* C₄SiTiV₂ [P3m1, No. 156], lattice parameters set to Ta₂TiSiC₄ values: vdW-DF3-opt1 density of states within about 0.2 eV of the Fermi energy 0.629 states/eV per atom
* Ni2GaSi [P4/mmm]: DFT (PBEsol) density of states within about 0.2 eV of the Fermi energy 0.242 states/eV per atom, average band velocity magnitude at E_F 7.751 10⁵ m/s, arithmetic mean of the Voigt and Reuss shear moduli 50.40 GPa, VRH Young's modulus 138.1 GPa, elastic stiffness coefficient c11 225.6 GPa, elastic stiffness coefficient c12 165.7 GPa
* GaNi₄Ti [F4̄3m, No. 216], lattice parameters set to ZrNi₄Ga values: DFT-LDA density of states within about 0.2 eV of the Fermi energy 0.977 states/eV per atom
* AgAlCsF₆ [C2, No. 5], lattice parameters set to RbAgAlF₆ values: hybrid DFT (HSE06) density of states within about 0.2 eV of the Fermi energy 0.537 states/eV per atom
* NZr₂ [R3̄m, No. 166]: DFT (r2SCAN) density of states within about 0.2 eV of the Fermi energy 0.703 states/eV per atom, average band velocity magnitude at E_F 3.926 10⁵ m/s, Drude plasma energy ħω_p averaged over directions 4.618 eV, in-plane Drude plasma frequency 4.466 eV, ħω_p,c 4.908 eV, direction-averaged ρλ 10.46 10⁻¹⁶ Ω m²
* In₂NiPd₃ [P3̄m1, No. 164]: hybrid DFT (HSE06) density of states within about 0.2 eV of the Fermi energy 0.327 states/eV per atom
* HfTaNbC3 [P3m1], -1.2% biaxial strain in the (11-20) plane: EV93 density of states within about 0.2 eV of the Fermi energy 0.272 states/eV per atom
* In₂Ni₃Sn [P6/mmm, No. 191]: HISS density of states within about 0.2 eV of the Fermi energy 0.343 states/eV per atom
* As₂Ga₄NP [P4̄2m, No. 111]: DFT (r2SCAN) density of states within about 0.2 eV of the Fermi energy 0.052 states/eV per atom
* CuPtRh₂ [I4̄m2, No. 119]: TM density of states within about 0.2 eV of the Fermi energy 0.879 states/eV per atom, average band velocity magnitude at E_F 3.160 10⁵ m/s
* CGeSi₂ [Pmn2₁, No. 31]: DFT (r2SCAN) density of states within about 0.2 eV of the Fermi energy 0.158 states/eV per atom
* Cu₃S₂Te₂Ti [Cmm2, No. 35]: hybrid DFT (HSE06) density of states within about 0.2 eV of the Fermi energy 0.199 states/eV per atom
* Al₄CuRh₃ [P4/mmm, No. 123]: MS1 density of states within about 0.2 eV of the Fermi energy 0.220 states/eV per atom
* SnZnZr [P6₃/mmc, No. 194]: hybrid DFT (HSE06) density of states within about 0.2 eV of the Fermi energy 0.677 states/eV per atom
* MoRhZr₂ [P4/mmm, No. 123], lattice parameters set to Zr₂MoAg values: hybrid DFT (HSE06) density of states within about 0.2 eV of the Fermi energy 0.683 states/eV per atom, average band velocity magnitude at E_F 4.003 10⁵ m/s
* VNiGa [I4mm], on the lattice of VRuGa: r2SCAN+rVV10 density of states within about 0.2 eV of the Fermi energy 0.981 states/eV per atom, average band velocity magnitude at E_F 2.754 10⁵ m/s, Drude plasma energy ħω_p averaged over directions 4.101 eV, in-plane Drude plasma frequency 4.112 eV, ħω_p,c 4.077 eV, direction-averaged ρλ 9.199 10⁻¹⁶ Ω m²